Computed values

With r2SCAN+rVV10, we obtain for AuSb2F12(1 0 0) surface (#2) (F termination above 2 F, from the bulk band edges) an ionization energy of 9.44 eV.